AgInHfS₄ (space group Imma)
functional: r2SCAN meta-GGA
polaron mass for holes: 0.77 m₀

La₂Au₆Si₃ (space group P6̄2m)
functional: r2SCAN meta-GGA
Si quadrupolar asymmetry parameter ηQ: 0.08

Ba₂Cu₂Si (space group R3̄m)
functional: r2SCAN+rVV10
Ba 5d contribution to N(EF) in states per eV per Ba atom: 0.41
Cu 3d contribution to N(EF) in states per eV per Cu atom: 0.060
Si 3p contribution to N(EF) in states per eV per Si atom: 0.23

BaMnRuAs2 (space group I-4m2)
functional: r2SCAN+SOC
MAE density: 0.38 MJ/m³
anisotropy energy E_ani: 0.26 meV per magnetic atom
μ₀H_K: 3.4 T
κ (magnetic hardness): 2.49
theoretical (BH)_max: 15 kJ/m³